compound; space group; theory; result
DyH2; Fm-3m; r²SCAN; "elastic constant (C11) 142 GPa; elastic constant (C12) 62.5 GPa; elastic constant (C44) 77.0 GPa"
TiV2C2; Immm; r²SCAN; "elastic constant (C44) 80.9 GPa; elastic constant (C55) 184 GPa; elastic constant (C66) 148 GPa"
Pd4AuSb; C2/m; r²SCAN; "elastic constant (C44) 60.4 GPa; elastic constant (C55) 30.8 GPa; elastic constant (C66) 42.1 GPa; elastic constant (C15) 20.4 GPa; elastic constant (C25) 10.7 GPa; elastic constant (C35) -15.6 GPa"
monoclinic Co2Fe; C2/m, monoclinic; r²SCAN; "elastic constant (C11) 390 GPa; elastic constant (C12) 79.4 GPa; elastic constant (C13) 127 GPa; elastic constant (C22) 375 GPa; elastic constant (C23) 140 GPa; elastic constant (C33) 328 GPa"
triclinic CoGe2O6Zn; P-1, triclinic; r²SCAN+U; "elastic constant (C24) 15.1 GPa; elastic constant (C25) -6.7 GPa; elastic constant (C26) -39.8 GPa; elastic constant (C34) 13.8 GPa; elastic constant (C35) -38.9 GPa; elastic constant (C36) -7.4 GPa"
orthorhombic La3ScSn2; Immm, orthorhombic; r²SCAN; "elastic constant (C11) 69.4 GPa; elastic constant (C12) 36.9 GPa; elastic constant (C13) 25.3 GPa; elastic constant (C22) 91.2 GPa; elastic constant (C23) 38.6 GPa; elastic constant (C33) 104 GPa"
monoclinic MnRhS4Ti; Cm, monoclinic; r²SCAN; "elastic constant (C44) 45.6 GPa; elastic constant (C55) 42.2 GPa; elastic constant (C66) 25.6 GPa; elastic constant (C15) -5.5 GPa; elastic constant (C25) -2.1 GPa; elastic constant (C35) -2.6 GPa"
hexagonal CaIn2Sb2; P6_3/mmc, hexagonal; r²SCAN+rVV10; "elastic constant (C11) 80.9 GPa; elastic constant (C12) 27.0 GPa; elastic constant (C13) 26.6 GPa; elastic constant (C33) 73.4 GPa; elastic constant (C44) 23.1 GPa"
Zr3Pd4Sb4; I-42m; r²SCAN; "elastic constant (C11) 160 GPa; elastic constant (C12) 87.8 GPa; elastic constant (C13) 85.9 GPa; elastic constant (C33) 160 GPa; elastic constant (C44) 51.2 GPa; elastic constant (C66) 57.2 GPa"
hexagonal Cr6P4Zr; P-6m2, hexagonal; r²SCAN; "elastic constant (C11) 256 GPa; elastic constant (C12) 40.3 GPa; elastic constant (C13) 83.1 GPa; elastic constant (C33) 259 GPa; elastic constant (C44) 122 GPa"
tetragonal CrMoW4; P4/mmm, tetragonal; r²SCAN; "elastic constant (C11) 526 GPa; elastic constant (C12) 187 GPa; elastic constant (C13) 191 GPa; elastic constant (C33) 533 GPa; elastic constant (C44) 126 GPa; elastic constant (C66) 130 GPa"
LaNiIrAl5; Imm2; r²SCAN; "elastic constant (C11) 187 GPa; elastic constant (C12) 72.3 GPa; elastic constant (C13) 42.8 GPa; elastic constant (C22) 202 GPa; elastic constant (C23) 79.7 GPa; elastic constant (C33) 154 GPa"